Simulation summary

When rhombohedral F3 O3 Ta2 in No. 166 (wavelength: 633, thickness: 10) is calculated with r2SCAN, the contrast of the reflectance between polarisations at 633 nm is 68 points.